Calculated properties

r2SCAN meta-GGA run on EuLuPd2 (space group P4/mmm) finished: hyperbolic window width = 0.00 eV, mean imaginary part of the interband dielectric function from 800 to 2500 nm = 30
r2SCAN meta-GGA run on Mg8Pd2Au (space group Immm) finished: hyperbolic window width = 0.00 eV, mean imaginary part of the interband dielectric function from 800 to 2500 nm = 50
r2SCAN meta-GGA run on Al2Zn9Sr3 (space group Immm) finished: hyperbolic window width = 0.00 eV, mean imaginary part of the interband dielectric function from 800 to 2500 nm = 54
r2SCAN meta-GGA run on La2Pd3CuSn4 (space group P-4m2) finished: hyperbolic window width = 0.00 eV, mean imaginary part of the interband dielectric function from 800 to 2500 nm = 24
r2SCAN meta-GGA run on Sc2CSb (space group R-3m) finished: hyperbolic window width = 0.00 eV, mean imaginary part of the interband dielectric function from 800 to 2500 nm = 26
r2SCAN meta-GGA run on Al2Rh3Hf (space group P4/mmm) finished: hyperbolic window width = 0.00 eV, mean imaginary part of the interband dielectric function from 800 to 2500 nm = 22
r2SCAN meta-GGA run on CoRh3Zn2 (space group P4/mmm) finished: hyperbolic window width = 0.00 eV, mean imaginary part of the interband dielectric function from 800 to 2500 nm = 38
r2SCAN meta-GGA run on Rh5ScCa2Ge2 (space group P4/mbm) finished: hyperbolic window width = 0.00 eV, mean imaginary part of the interband dielectric function from 800 to 2500 nm = 34
r2SCAN meta-GGA run on AgPtSr2N (space group P4/mmm) finished: hyperbolic window width = 0.00 eV, mean imaginary part of the interband dielectric function from 800 to 2500 nm = 15
r2SCAN meta-GGA run on LaMgCu4Al2 (space group R-3m) finished: hyperbolic window width = 0.00 eV, mean imaginary part of the interband dielectric function from 800 to 2500 nm = 33
r2SCAN meta-GGA run on Ga4Pt6Ba (space group P-6m2) finished: hyperbolic window width = 0.00 eV, mean imaginary part of the interband dielectric function from 800 to 2500 nm = 31
r2SCAN meta-GGA run on D022 Ni3Cr finished: hyperbolic window width = 0.00 eV, mean imaginary part of the interband dielectric function from 800 to 2500 nm = 57
r2SCAN meta-GGA run on Pt2PdRh8 (space group C2/m) finished: hyperbolic window width = 0.00 eV, mean imaginary part of the interband dielectric function from 800 to 2500 nm = 74
r2SCAN meta-GGA run on Ag6PdY2 (space group C2/m) finished: hyperbolic window width = 0.00 eV, mean imaginary part of the interband dielectric function from 800 to 2500 nm = 29
r2SCAN meta-GGA run on YAu2ZnAl (space group I-4m2) finished: hyperbolic window width = 0.00 eV, mean imaginary part of the interband dielectric function from 800 to 2500 nm = 27
r2SCAN meta-GGA run on Ni12K2As7 (space group P-6) finished: hyperbolic window width = 0.00 eV, mean imaginary part of the interband dielectric function from 800 to 2500 nm = 41